Formula  Space group  Case  Functional  HSE06 band gap of the underlying bands, including spin–orbit coupling [eV]
YGeSbTe<sub>4</sub>  Pnma  temperature: 900, bands: hse06, carriers: holes, doping: 19  r²SCAN's bands fitted to HSE06's (with spin-orbit coupling)  0.60